Calculated properties

Task: estimate the PET-OMat-S (machine-learned potential) result for a (10-11) slab of N2SeZr2 (space group P6_3/mmc) (6.1 Å slab).
Answer: surface energy 1.38 J/m²

Task: estimate the PBEsol result for AuCa4Cd3Zn8 (space group Cm).
Answer: mean distance from Au to its 9 nearest neighbours 2.847 Å and mean distance from Cd to its 9 nearest neighbours 2.909 Å

Task: estimate the r2SCAN result for a (10-10)-oriented slab of Ag5Pt (~13 Å slab cut parallel to {11-20} of the hexagonal parent structure, with Cu occupying the outermost Ag sites).
Answer: density of states within about 0.2 eV of the Fermi level 0.295 states/eV per atom

Task: estimate the HSE06 result for the (100) surface of BeAg2SnS4 (space group I-4) (14.1 Å film).
Answer: ionization potential 6.01 eV